Task: estimate the PET-OMAD-S+D3(BJ) (machine-learned potential) result for Li5AgCl6 (C2/m).
Answer: G_VRH 22.25 GPa and aggregate Young's modulus Y (VRH) 56.90 GPa

Q: What does PET-OMat-S+D3(BJ) (machine-learned potential) give for Si6GeSn5 (P3m1) (remark: without LO-TO splitting)?
A: The highest phonon wavenumber at q = 0 (without LO–TO splitting) is 432 cm⁻¹.

Q: What does PBE+D3(BJ) give for VSeTe (P-6m2) (lattice parameters set to MoSeTe values)?
A: The calculated E_g is 0.00 eV.

Task: estimate the PBE+D3(BJ) result for ordered Zn0.5Hg0.5Cl2 (P-4m2).
Answer: density 4.279 g/cc, nearest-neighbor distance averaged over all atoms 2.416 angstrom, cell length a 3.824 angstrom, c 10.82 angstrom and mean distance d_avg of the 4 nearest atoms from the Zn site 2.308 angstrom

Task: estimate the DFT (PBEsol) result for AlBiO3 (I4/mcm) (lattice parameters set to InAlO3 values).
Answer: calculated E_g 1.71 eV

Task: estimate the DFT (PBE) result for Pb2Ni (Pnnm).
Answer: lowest optical phonon frequency at Γ (imaginary shown as negative) 30.63 cm⁻¹

Task: estimate the DFT (PBE) result for ordered AlP0.6As0.4 (R3m).
Answer: lowest optical phonon frequency at Γ (imaginary shown as negative) 56.69 cm⁻¹, average ε_∞ 8.634, isotropically averaged refractive index n(λ → ∞) 2.938 and birefringence (n_e − n_o) 0.000

Task: estimate the DFT (r2SCAN) result for PbRu2SnO6 (P4/mmm) (remark: doubtful).
Answer: net magnetization 0.40 Bohr magnetons per atom

Task: estimate the PBE+D3(BJ) result for Re3S4Cl (P-1) (ε_biax = -1.5% in the (001) plane).
Answer: cell volume per atom 19.8 Å³ per atom

Q: What does DFT (PBEsol) give for TiSi (Cmmm) (-2.4% uniaxial strain along [001])?
A: The cell length a is 3.641 angstrom, the unit cell dimension b is 4.173 angstrom, the c is 3.699 angstrom, the density is 4.489 g/cc, the nearest-neighbor distance averaged over all atoms is 2.595 angstrom and the minimum distance from Si to its nearest neighbors is 2.595 angstrom.
When unstrained TiSi (Pnma) is measured, the density is 4.32 g/cm³ (X-ray).

Task: estimate the DFT (PBE) result for Sn3AlV12 (Pmmm).
Answer: cell length a 4.900 angstrom, unit cell dimension b 4.975 angstrom and c 9.819 angstrom

Q: What does hybrid DFT (HSE06) give for a sheet of antimony(III) sulfide?
A: The ionization energy is 6.05 eV.

Task: estimate the HSEsol result for CoCd2MgO4 (Cm) (-3% uniaxial strain parallel to [001]).
Answer: net magnetization 0.00 Bohr magnetons per atom

Task: estimate the DFT (PBEsol) result for WMoN (R3m) (at 1.5 GPa).
Answer: density of states within about 0.2 eV of the Fermi energy 0.545 states/eV per atom and mean Fermi velocity ⟨v_F⟩ 4.067 10⁵ m/s

Task: estimate the r2SCAN+rVV10 result for ordered LiTa0.5Nb0.5O3 (C2).
Answer: E_f -2.88 eV per atom

Q: What does SCAN give for 4H-silicon carbide (remark: doubtful: it includes the strain energy of another functional's geometry)?
A: The energy per atom referenced to the R3m structure is -0.78 meV atom⁻¹.